| Compound | Case | Functional | Remark | Result |
|---|---|---|---|---|
| vacuum-separated ZrO2 (-111) slab containing 5 cation layers and constructed from the monoclinic structure (space group P21/c) | εxx = εyy = +1.5%, clean slab | r2SCAN+rVV10 | not checked against measurements | mean cation–anion bond length in cation layer 1 (numbered from the surface, average of the two faces) 2.133 Å; mean cation–anion bond length in cation layer 2 (numbered from the surface, average of the two faces) 2.152 Å; mean cation–anion bond length in cation layer 3 (numbered from the surface, average of the two faces) 2.151 Å |
| substrate-free Hf0.5Zr0.5O2 film 6 cation layers thick, cut parallel to the (001) plane of the tetragonal P42/nmc crystal | indices defined for lattice constants 3.6, 3.6, 5.2 Å, hafnium and zirconium occupying alternate planes, double-sided adsorption with 2 HCl per side in a 26 Å² cell | r2SCAN+rVV10 | not checked against measurements | mean cation–anion bond length in cation layer 1 (numbered from the surface, average of the two faces) 2.172 Å; mean cation–anion bond length in cation layer 2 (numbered from the surface, average of the two faces) 2.147 Å; mean cation–anion bond length in cation layer 3 (numbered from the surface, average of the two faces) 2.149 Å |
| Pca2_1 HfO2 (011) slab in vacuum (8 cation layers) | polar axis c, in-plane lattice relaxed, with areas as cut, with 1 × (OH⁻ added on the positive face and H⁺ added on the negative face) per 37 Å² cell | r2SCAN+rVV10 | not checked against measurements | bond length averaged over cation layer 1 counting inward from the face toward which the polarization points 2.069 Å; bond length averaged over cation layer 2 counting inward from the face toward which the polarization points 2.122 Å; bond length averaged over cation layer 3 counting inward from the face toward which the polarization points 2.132 Å; bond length averaged over cation layer 4 counting inward from the face toward which the polarization points 2.126 Å; bond length averaged over cation layer 5 counting inward from the face toward which the polarization points 2.125 Å; bond length averaged over cation layer 6 counting inward from the face toward which the polarization points 2.125 Å |